First-principles data

AgInSe2 (P2/m, no. 10) / LAK (remark: doubtful: it includes the strain energy of another functional's geometry) / formation energy -0.48 eV/atom [experimental value: AgInSe2 (I-42d): formation enthalpy = -241.8 kJ/mol]